{"formula": "BaSn₄Te₅", "sg": "No. 87", "case": "temperature: 300", "xc": "PET-OMAD, anharmonic (SCPH), static frequency at 300 K (on a structure that the potential relaxed and DFT didn't)", "static frequency of the lowest optical mode at Γ at 300 K by SCPH in a learned potential [cm⁻¹]": 20}
{"formula": "AgOCN", "sg": "No. 11", "xc": "r2SCAN+rVV10", "density [g/cm³]": 4.44, "energy above competing phases [meV/atom]": 241, "cohesive energy [eV/atom]": 4.92, "expt.": "density 4.09 g/cm³ (cyanate)"}
{"formula": "ZrSeS", "sg": "No. 156", "xc": "r2SCAN meta-GGA", "magnetic moment [μB/atom]": 0.00}
{"formula": "B2 ScCd", "xc": "r2SCAN+rVV10", "formation energy [eV/atom]": -0.33}